Simulation summary

AlIn3As2Sb2 (No. 25) | PET-MAD-S 1.6 (machine-learned potential) | Debye temperature from elastic constants: 231.8 K
CoNi (No. 51), at 9 GPa | TM | net magnetization: 1.21 μB per atom; vs expt.: Co0.5Ni0.5 (alloy, fcc, Fm-3m) at ambient pressure: saturation moment per atom 1.173 μB (298 K)